DFT results

DFT-r2SCAN run on AgAu₄ [C2/m] finished: plasma frequency = 8.19 eV, rms Fermi velocity = 13.0 ×10⁵ m/s, resistivity times mean free path = 9.74 ×10⁻¹⁶ Ω m², lowest plasma frequency = 7.84 eV, highest plasma frequency = 8.45 eV, resistivity times mean free path along best axis = 8.98 ×10⁻¹⁶ Ω m²
DFT-r2SCAN run on Mg₂In₆Ga [C2/m] finished: plasma frequency = 7.39 eV, rms Fermi velocity = 11.4 ×10⁵ m/s, resistivity times mean free path = 10.7 ×10⁻¹⁶ Ω m², lowest plasma frequency = 7.05 eV, highest plasma frequency = 7.55 eV, resistivity times mean free path along best axis = 10.1 ×10⁻¹⁶ Ω m²
DFT-r2SCAN run on Ba2Au7Sb [P-4m2] finished: plasma frequency = 3.68 eV, rms Fermi velocity = 6.48 ×10⁵ m/s, resistivity times mean free path = 25.1 ×10⁻¹⁶ Ω m², lowest plasma frequency = 2.10 eV, highest plasma frequency = 4.25 eV, resistivity times mean free path along best axis = 19.3 ×10⁻¹⁶ Ω m²
DFT-r2SCAN run on Ba₂Ir₂In [Immm] finished: plasma frequency = 3.26 eV, rms Fermi velocity = 4.98 ×10⁵ m/s, resistivity times mean free path = 24.4 ×10⁻¹⁶ Ω m², lowest plasma frequency = 1.87 eV, highest plasma frequency = 4.03 eV, resistivity times mean free path along best axis = 16.5 ×10⁻¹⁶ Ω m²
DFT-r2SCAN run on LaMgRhGe2 [I-4m2] finished: plasma frequency = 3.30 eV, rms Fermi velocity = 4.86 ×10⁵ m/s, resistivity times mean free path = 22.4 ×10⁻¹⁶ Ω m², lowest plasma frequency = 3.16 eV, highest plasma frequency = 3.37 eV, resistivity times mean free path along best axis = 22.3 ×10⁻¹⁶ Ω m²
r²SCAN+rVV10 run on Ta2PtTe7 [C2/m] finished: plasma frequency = 1.21 eV, rms Fermi velocity = 2.97 ×10⁵ m/s, resistivity times mean free path = 117 ×10⁻¹⁶ Ω m², lowest plasma frequency = 0.56 eV, highest plasma frequency = 1.80 eV, resistivity times mean free path along best axis = 57.9 ×10⁻¹⁶ Ω m²
DFT-r2SCAN run on Sc₃ZrIr₄ [R3̄m] finished: plasma frequency = 4.93 eV, rms Fermi velocity = 6.13 ×10⁵ m/s, resistivity times mean free path = 13.6 ×10⁻¹⁶ Ω m², lowest plasma frequency = 4.90 eV, highest plasma frequency = 4.95 eV, resistivity times mean free path along best axis = 13.5 ×10⁻¹⁶ Ω m²
DFT-r2SCAN run on La₃MnFe₈ [R3m] finished: plasma frequency = 2.16 eV, rms Fermi velocity = 2.12 ×10⁵ m/s, resistivity times mean free path = 26.5 ×10⁻¹⁶ Ω m², lowest plasma frequency = 1.67 eV, highest plasma frequency = 2.37 eV, resistivity times mean free path along best axis = 22.2 ×10⁻¹⁶ Ω m²
DFT-r2SCAN run on MgNiBN [P4/nmm] finished: plasma frequency = 2.33 eV, rms Fermi velocity = 3.98 ×10⁵ m/s, resistivity times mean free path = 41.7 ×10⁻¹⁶ Ω m², lowest plasma frequency = 0.66 eV, highest plasma frequency = 2.81 eV, resistivity times mean free path along best axis = 29.0 ×10⁻¹⁶ Ω m²
DFT-r2SCAN run on VRu3Ga2 [P4/mmm] finished: plasma frequency = 4.29 eV, rms Fermi velocity = 4.92 ×10⁵ m/s, resistivity times mean free path = 14.6 ×10⁻¹⁶ Ω m², lowest plasma frequency = 3.49 eV, highest plasma frequency = 4.64 eV, resistivity times mean free path along best axis = 13.2 ×10⁻¹⁶ Ω m²
DFT-r2SCAN run on Zr₃Se [P4₂/n] finished: plasma frequency = 1.42 eV, rms Fermi velocity = 1.57 ×10⁵ m/s, resistivity times mean free path = 41.6 ×10⁻¹⁶ Ω m², lowest plasma frequency = 1.42 eV, highest plasma frequency = 1.43 eV, resistivity times mean free path along best axis = 39.6 ×10⁻¹⁶ Ω m²
DFT-r2SCAN run on Ca₂Mg₁₂Au₇ [P6̄] finished: plasma frequency = 4.56 eV, rms Fermi velocity = 6.49 ×10⁵ m/s, resistivity times mean free path = 16.6 ×10⁻¹⁶ Ω m², lowest plasma frequency = 4.18 eV, highest plasma frequency = 5.24 eV, resistivity times mean free path along best axis = 12.6 ×10⁻¹⁶ Ω m²
r²SCAN+rVV10 run on Cs₂Tl₂Te₂Se [C2/m] finished: plasma frequency = 0.71 eV, rms Fermi velocity = 3.34 ×10⁵ m/s, resistivity times mean free path = 370 ×10⁻¹⁶ Ω m², lowest plasma frequency = 0.24 eV, highest plasma frequency = 1.08 eV, resistivity times mean free path along best axis = 177 ×10⁻¹⁶ Ω m²
DFT-r2SCAN run on Mn2Fe [I4/mmm] finished: plasma frequency = 3.25 eV, rms Fermi velocity = 2.67 ×10⁵ m/s, resistivity times mean free path = 13.0 ×10⁻¹⁶ Ω m², lowest plasma frequency = 0.77 eV, highest plasma frequency = 3.95 eV, resistivity times mean free path along best axis = 8.91 ×10⁻¹⁶ Ω m²
DFT-r2SCAN run on Zr₃Ir₂Cu [Cmmm] finished: plasma frequency = 4.41 eV, rms Fermi velocity = 4.53 ×10⁵ m/s, resistivity times mean free path = 12.1 ×10⁻¹⁶ Ω m², lowest plasma frequency = 4.20 eV, highest plasma frequency = 4.54 eV, resistivity times mean free path along best axis = 12.0 ×10⁻¹⁶ Ω m²
DFT-r2SCAN run on C14 ZrFe₂ [P6₃/mmc] finished: plasma frequency = 3.18 eV, rms Fermi velocity = 3.19 ×10⁵ m/s, resistivity times mean free path = 16.4 ×10⁻¹⁶ Ω m², lowest plasma frequency = 2.91 eV, highest plasma frequency = 3.67 eV, resistivity times mean free path along best axis = 12.0 ×10⁻¹⁶ Ω m²
DFT-r2SCAN run on LaMgRu [Cmce] finished: plasma frequency = 2.02 eV, rms Fermi velocity = 2.36 ×10⁵ m/s, resistivity times mean free path = 30.7 ×10⁻¹⁶ Ω m², lowest plasma frequency = 1.77 eV, highest plasma frequency = 2.35 eV, resistivity times mean free path along best axis = 22.7 ×10⁻¹⁶ Ω m²
DFT-r2SCAN run on Mg₄In₇Sn [P1̄] finished: plasma frequency = 6.47 eV, rms Fermi velocity = 9.93 ×10⁵ m/s, resistivity times mean free path = 12.4 ×10⁻¹⁶ Ω m², lowest plasma frequency = 6.26 eV, highest plasma frequency = 6.58 eV, resistivity times mean free path along best axis = 11.8 ×10⁻¹⁶ Ω m²
DFT-r2SCAN run on Sc₂PtAuGe₂ [P3m1] finished: plasma frequency = 3.77 eV, rms Fermi velocity = 5.88 ×10⁵ m/s, resistivity times mean free path = 21.2 ×10⁻¹⁶ Ω m², lowest plasma frequency = 3.36 eV, highest plasma frequency = 3.97 eV, resistivity times mean free path along best axis = 19.3 ×10⁻¹⁶ Ω m²
DFT-r2SCAN run on Mo₂Fe₃B₂ [Cmmm] finished: plasma frequency = 4.31 eV, rms Fermi velocity = 4.29 ×10⁵ m/s, resistivity times mean free path = 12.6 ×10⁻¹⁶ Ω m², lowest plasma frequency = 3.51 eV, highest plasma frequency = 4.86 eV, resistivity times mean free path along best axis = 10.5 ×10⁻¹⁶ Ω m²
DFT-r2SCAN run on La₂TaNbN₅ [Cmc2₁] finished: plasma frequency = 1.88 eV, rms Fermi velocity = 2.50 ×10⁵ m/s, resistivity times mean free path = 38.1 ×10⁻¹⁶ Ω m², lowest plasma frequency = 1.45 eV, highest plasma frequency = 2.30 eV, resistivity times mean free path along best axis = 23.5 ×10⁻¹⁶ Ω m²
DFT-r2SCAN run on CaNiZn [C2/m] finished: plasma frequency = 4.57 eV, rms Fermi velocity = 5.42 ×10⁵ m/s, resistivity times mean free path = 13.5 ×10⁻¹⁶ Ω m², lowest plasma frequency = 3.07 eV, highest plasma frequency = 5.34 eV, resistivity times mean free path along best axis = 9.92 ×10⁻¹⁶ Ω m²
r²SCAN+rVV10 run on Rb₃Sc₂PaS₆ [C2/m] finished: plasma frequency = 1.22 eV, rms Fermi velocity = 1.75 ×10⁵ m/s, resistivity times mean free path = 63.3 ×10⁻¹⁶ Ω m², lowest plasma frequency = 0.48 eV, highest plasma frequency = 1.45 eV, resistivity times mean free path along best axis = 45.6 ×10⁻¹⁶ Ω m²
DFT-r2SCAN run on ZnAlCr₄S₈ [F4̄3m] finished: plasma frequency = 2.30 eV, rms Fermi velocity = 3.43 ×10⁵ m/s, resistivity times mean free path = 32.6 ×10⁻¹⁶ Ω m², spin polarisation of current = 57 %